Calculated properties

HSE06 with spin–orbit coupling gives the interface of In0.375Al0.375Ga0.25N with In0.25Al0.375Ga0.375N (substrate: In0.125Ga0.875N(0001)) (remark: this method failed a lab check: barrier for holes) a valence band offset ΔE_v (positive if lower in In0.25Al0.375Ga0.375N) of 0.083 eV.
a dielectric-dependent hybrid with spin–orbit coupling predicts that the interface of CaHfO3 with Ba0.5Sr0.5Hf0.25Sn0.75O3 (substrate: Ba0.5Sr0.5Hf0.25Sn0.75O3(001)) has a valence band offset ΔE_v (positive if lower in Ba0.5Sr0.5Hf0.25Sn0.75O3) of 0.200 eV, a calculated E_g(CaHfO3) of 6.509 eV and a calculated E_g(Ba0.5Sr0.5Hf0.25Sn0.75O3) of 4.963 eV.
a dielectric-dependent hybrid with spin–orbit coupling gives the interface of β-AlxIn1−xGaO3 (x = 0.75) with β-AlInxGa1−xO3 (x = 0.5) (substrate: β-Al0.75In0.25GaO3(001)) (remark: this method failed a lab check: barrier for holes) a valence band offset ΔE_v (positive if lower in β-AlIn0.5Ga0.5O3) of -0.085 eV.
a dielectric-dependent hybrid with spin–orbit coupling predicts that the interface of β-Ga2O3 with β-(AlxGa1−x)2O3 (x = 0.75) (substrate: β-AlGaO3(010)) (remark: this method failed a lab check: barrier for holes) has a valence band offset ΔE_v (positive if lower in β-Al1.5Ga0.5O3) of 0.145 eV.
a dielectric-dependent hybrid with spin–orbit coupling predicts that NaTaO3/KTaO3 on KTaO3(001) has a valence band offset ΔE_v (positive if lower in KTaO3) of 0.040 eV, a calculated E_g(NaTaO3) of 4.064 eV and a calculated E_g(KTaO3) of 3.775 eV.
a dielectric-dependent hybrid with spin–orbit coupling gives the interface of SrSnO3 with CaHfxTi1−xO3 (x = 0.75) (substrate: SrSnO3(001)) a valence band offset ΔE_v (positive if lower in CaHf0.75Ti0.25O3) of -0.395 eV, a calculated E_g(SrSnO3) of 4.281 eV and a calculated E_g(CaHf0.75Ti0.25O3) of 4.912 eV.
a dielectric-dependent hybrid with spin–orbit coupling predicts that the interface of BiScO3 with LaAlxSc1−xO3 (x = 0.25) (substrate: K0.5Na0.5TaO3(001)) has a valence band offset ΔE_v (positive if lower in LaAl0.25Sc0.75O3) of 0.911 eV, a calculated E_g(BiScO3) of 3.610 eV and a calculated E_g(LaAl0.25Sc0.75O3) of 6.293 eV.
a dielectric-dependent hybrid with spin–orbit coupling gives the interface of β-(InxGa1−x)2O3 (x = 0.125) with β-(AlxIn1−x)2O3 (x = 0.75) (substrate: β-Ga2O3(001)) (remark: this method failed a lab check: barrier for holes) a valence band offset ΔE_v (positive if lower in β-Al1.5In0.5O3) of 0.294 eV.
a dielectric-dependent hybrid with spin–orbit coupling predicts that β-Al1.25In0.25Ga0.5O3/β-Al0.5Ga1.5O3 on β-Al1.25In0.25Ga0.5O3(001) (remark: this method failed a lab check: barrier for holes) has a valence band offset ΔE_v (positive if lower in β-Al0.5Ga1.5O3) of -0.179 eV.
a dielectric-dependent hybrid with spin–orbit coupling predicts that the interface of KTaxNb1−xO3 (x = 0.75) with LaScO3 (substrate: KTa0.75Nb0.25O3(001)) has a valence band offset ΔE_v (positive if lower in LaScO3) of -0.003 eV, a calculated E_g(KTa0.75Nb0.25O3) of 3.450 eV and a calculated E_g(LaScO3) of 6.200 eV.
a dielectric-dependent hybrid with spin–orbit coupling gives the interface of BiScO3 with BaxSr1−xHfO3 (x = 0.5) (substrate: Ba0.5Sr0.5HfO3(001)) a valence band offset ΔE_v (positive if lower in Ba0.5Sr0.5HfO3) of 0.989 eV, a calculated E_g(BiScO3) of 3.422 eV and a calculated E_g(Ba0.5Sr0.5HfO3) of 6.000 eV.
a dielectric-dependent hybrid with spin–orbit coupling gives the interface of KxNa1−xSbO3 (x = 0.5) with SrTiO3 (substrate: SrTiO3(001)) a valence band offset ΔE_v (positive if lower in SrTiO3) of -0.970 eV, a calculated E_g(K0.5Na0.5SbO3) of 2.540 eV and a calculated E_g(SrTiO3) of 3.447 eV.
HSE06 with spin–orbit coupling gives ZnTe/In0.625Al0.375As on AlP0.3125Sb0.6875(110) a valence band offset ΔE_v (positive if lower in In0.625Al0.375As) of 0.201 eV, a calculated E_g(ZnTe) of 2.014 eV and a calculated E_g(In0.625Al0.375As) of 1.093 eV.
HSE06 with spin–orbit coupling gives Al0.1875Ga0.8125N/In0.125Al0.75Ga0.125N on GaN(0001) (remark: this method failed a lab check: barrier for holes) a valence band offset ΔE_v (positive if lower in In0.125Al0.75Ga0.125N) of 0.218 eV.
a dielectric-dependent hybrid with spin–orbit coupling predicts that the interface of KNbO3 with SrxPb1−xTiO3 (x = 0.5) (substrate: SrTiO3(001)) has a valence band offset ΔE_v (positive if lower in Sr0.5Pb0.5TiO3) of -1.132 eV, a calculated E_g(KNbO3) of 2.983 eV and a calculated E_g(Sr0.5Pb0.5TiO3) of 2.535 eV.
a dielectric-dependent hybrid with spin–orbit coupling predicts that the interface of β-(InxGa1−x)2O3 (x = 0.25) with β-Al1.25In0.5Ga0.25O3 (substrate: β-Al1.25In0.5Ga0.25O3(010)) (remark: this method failed a lab check: barrier for holes) has a valence band offset ΔE_v (positive if lower in β-Al1.25In0.5Ga0.25O3) of 0.222 eV.
a dielectric-dependent hybrid with spin–orbit coupling gives the interface of Ca0.5Pb0.5Hf0.25Sn0.75O3 with KxNa1−xNbO3 (x = 0.5) (substrate: NdScO3(001)) a valence band offset ΔE_v (positive if lower in K0.5Na0.5NbO3) of 0.614 eV, a calculated E_g(Ca0.5Pb0.5Hf0.25Sn0.75O3) of 4.164 eV and a calculated E_g(K0.5Na0.5NbO3) of 2.911 eV.
a dielectric-dependent hybrid with spin–orbit coupling gives the interface of β-(InxGa1−x)2O3 (x = 0.25) with β-Al0.25In0.5Ga1.25O3 (substrate: β-Al0.25In0.5Ga1.25O3(001)) (remark: this method failed a lab check: barrier for holes) a valence band offset ΔE_v (positive if lower in β-Al0.25In0.5Ga1.25O3) of -0.073 eV.
HSE06 with spin–orbit coupling predicts that the interface of GaAs1−xPx (x = 0.0625) with CdxMg1−xS (x = 0.5625) (substrate: Ge(110)) has a valence band offset ΔE_v (positive if lower in Cd0.5625Mg0.4375S) of 1.814 eV, a calculated E_g(GaAs0.9375P0.0625) of 1.350 eV and a calculated E_g(Cd0.5625Mg0.4375S) of 2.959 eV.
HSE06 with spin–orbit coupling gives the interface of AlN with In0.0625Al0.625Ga0.3125N (substrate: AlN(0001)) (remark: this method failed a lab check: barrier for holes) a valence band offset ΔE_v (positive if lower in In0.0625Al0.625Ga0.3125N) of -0.428 eV.
a dielectric-dependent hybrid with spin–orbit coupling predicts that the interface of NaTaO3 with BaTiO3 (substrate: SrTiO3(001)) has a valence band offset ΔE_v (positive if lower in BaTiO3) of -0.640 eV, a calculated E_g(NaTaO3) of 4.452 eV and a calculated E_g(BaTiO3) of 3.203 eV.
HSE06 with spin–orbit coupling predicts that Al0.1875Ga0.8125N/In0.0625Al0.9375N on GaN(0001) (remark: this method failed a lab check: barrier for holes) has a valence band offset ΔE_v (positive if lower in In0.0625Al0.9375N) of 0.384 eV.
a dielectric-dependent hybrid with spin–orbit coupling gives the interface of Ba0.5Pb0.5Zr0.5Ge0.5O3 with LaxY1−xInO3 (x = 0.5) (substrate: La0.5Y0.5InO3(001)) a valence band offset ΔE_v (positive if lower in La0.5Y0.5InO3) of 0.166 eV, a calculated E_g(Ba0.5Pb0.5Zr0.5Ge0.5O3) of 4.511 eV and a calculated E_g(La0.5Y0.5InO3) of 4.759 eV.
HSE06 with spin–orbit coupling predicts that Al0.125Ga0.875N/In0.125Ga0.875N on ZnO(0001) (remark: this method failed a lab check: barrier for holes) has a valence band offset ΔE_v (positive if lower in In0.125Ga0.875N) of -0.124 eV.
HSE06 with spin–orbit coupling predicts that the interface of AlxGa1−xN (x = 0.125) with InxAl1−xN (x = 0.0625) (substrate: AlN(0001)) (remark: this method failed a lab check: barrier for holes) has a valence band offset ΔE_v (positive if lower in In0.0625Al0.9375N) of 0.579 eV.
HSE06 with spin–orbit coupling gives the interface of In0.375Al0.375Ga0.25P0.9375Sb0.0625 with Ge (substrate: Ge(110)) a valence band offset ΔE_v (positive if lower in Ge) of -1.034 eV, a calculated E_g(In0.375Al0.375Ga0.25P0.9375Sb0.0625) of 2.004 eV and a calculated E_g(Ge) of 0.716 eV.
a dielectric-dependent hybrid with spin–orbit coupling predicts that Ca0.5Pb0.5Zr0.25Hf0.75O3/La0.5Bi0.5Sc0.5Lu0.5O3 on La0.5Bi0.5Sc0.5Lu0.5O3(001) has a valence band offset ΔE_v (positive if lower in La0.5Bi0.5Sc0.5Lu0.5O3) of 0.144 eV, a calculated E_g(Ca0.5Pb0.5Zr0.25Hf0.75O3) of 4.431 eV and a calculated E_g(La0.5Bi0.5Sc0.5Lu0.5O3) of 3.942 eV.
HSE06 with spin–orbit coupling gives the interface of InxAl1−xAs (x = 0.9375) with CdSe (substrate: GaSb(110)) a valence band offset ΔE_v (positive if lower in CdSe) of 0.829 eV, a calculated E_g(In0.9375Al0.0625As) of 0.334 eV and a calculated E_g(CdSe) of 1.389 eV.
a dielectric-dependent hybrid with spin–orbit coupling predicts that the interface of LaScxIn1−xO3 (x = 0.25) with KTaO3 (substrate: LaSc0.25In0.75O3(001)) has a valence band offset ΔE_v (positive if lower in KTaO3) of -0.097 eV, a calculated E_g(LaSc0.25In0.75O3) of 5.433 eV and a calculated E_g(KTaO3) of 3.526 eV.
a dielectric-dependent hybrid with spin–orbit coupling gives the interface of β-(AlxGa1−x)2O3 (x = 0.75) with β-(AlxGa1−x)2O3 (x = 0.625) (substrate: β-Al1.5Ga0.5O3(010)) (remark: this method failed a lab check: barrier for holes) a valence band offset ΔE_v (positive if lower in β-Al1.25Ga0.75O3) of -0.069 eV.
HSE06 with spin–orbit coupling gives the interface of Zn0.625Mg0.375S0.5625Se0.4375 with GaAs (substrate: GaAs(110)) a valence band offset ΔE_v (positive if lower in GaAs) of -1.612 eV, a calculated E_g(Zn0.625Mg0.375S0.5625Se0.4375) of 3.044 eV and a calculated E_g(GaAs) of 1.304 eV.
HSE06 with spin–orbit coupling gives Zn0.75Mg0.25S0.3125Te0.6875/In0.375Ga0.625As on InP(110) a valence band offset ΔE_v (positive if lower in In0.375Ga0.625As) of -0.448 eV, a calculated E_g(Zn0.75Mg0.25S0.3125Te0.6875) of 1.985 eV and a calculated E_g(In0.375Ga0.625As) of 0.575 eV.